crystal, space group, system, functional, result
ordered Sr0.5Ca0.5Te, P-3m1, -, DFT (r2SCAN), mean atomic volume 35 A^3/atom
LiMnIrH6, F-43m, -, DFT (r2SCAN), magnetic moment 0.0 μB/atom
Si2Se, Cmcm, -, rev-vdW-DF2, mean atomic volume 23 A^3/atom
Ca4Ni3C5, C2/m, -, DFT (r2SCAN), modulus of rigidity 35 GPa; elastic modulus 94 GPa
MgZn2Se3, Cc, -, hybrid DFT (HSE06), magnetic moment 0.0 μB/atom
Dy2Fe12Al5, R3m, -, DFT (r2SCAN), mean atomic volume 14 A^3/atom
Na2BeCl4, Pnma, -, DFT (r2SCAN), D_calc 2.00 g/cm3; E_compound − E_competing phases -20 meV/atom; atomization energy per atom 3.52 eV per atom
NaBaBO3, C2/m, -, DFT (r2SCAN), enthalpy of formation -2.7 eV per atom
ordered MgSe0.8S0.2, Immm, (010) face, r2SCAN+rVV10, surface energy γ 0.5 J/m^2
MgBe2Te3, Cc, (22-1) face, DFT (r2SCAN), surface energy γ 0.5 J/m^2
Ni2PbSi, P21/c, no spin, DFT (r2SCAN), enthalpy of formation -0.2 eV per atom
Fe4Ni5Zn, Pmmm, -, DFT (r2SCAN), mean atomic volume 11 A^3/atom